Task: estimate the r2SCAN+rVV10 result for CsRbAg2PdTe3 (space group P21/m).
Answer: total magnetic moment per atom 0.00 Bohr magnetons per atom

Task: estimate the r²SCAN result for the (111) surface of BaIrAs2 (space group C2/m).
Answer: surface energy σ 0.68 J m⁻²

Q: What does r2SCAN+rVV10 give for MgZn3Se4 (space group P-43m)?
A: The volumetric mass density is 4.77 g/cc, the energy relative to the most stable decomposition products is 18 meV per atom and the cohesion energy is 3.17 eV atom⁻¹.

Task: estimate the PBEsol result for BiNiPd2Te3 (space group P3m1).
Answer: E_f -0.30 eV atom⁻¹